Simulation summary

With HSE06 with independent particles, we obtain for LaSc(BO3)2 [R-3] (wavelength: 589) an absorption coefficient α at λ = 589 nm from the HSE06 band structure of 0 per μm, an ion-clamped IPA dielectric constant computed on HSE06 bands of 3.13 and an Abbe number νd calculated with HSE06 bands of 55.4.